{"compound": "NiPt2Rh", "space_group": "P4/mmm", "method": "MACE-MPA-0 (machine-learned potential)", "V/N [Å3/atom]": 14}
{"compound": "AuGeAs2", "space_group": "C2/m, monoclinic", "system": "P = 5 GPa", "method": "HISS+SOC", "V/N [Å3/atom]": 19}
{"compound": "Sc2CuAgSe4", "space_group": "Cm, monoclinic", "system": "P = 3 GPa", "method": "r2SCAN", "longest Se bond length in the first coordination shell [Å]": 2.786, "volumetric change [%]": -4.897}
{"compound": "Ti2Ag3", "space_group": "C2/m, monoclinic", "method": "r2SCAN+rVV10", "formation energy from the elements [eV per atom]": 0.1}
{"compound": "AlInGa2O4F4", "space_group": "Amm2, orthorhombic", "method": "r2SCAN", "V/N [Å3/atom]": 12}
{"compound": "Hf3Mo2WN6", "space_group": "R32", "method": "PBEsol", "formation energy from the elements [eV per atom]": -1.0}
{"compound": "Ir5Co3", "space_group": "P4/mmm, tetragonal", "method": "HSE06", "V/N [Å3/atom]": 14}
{"compound": "Ca6SSe3Te2", "space_group": "C2/m", "method": "r2SCAN", "V/N [Å3/atom]": 28}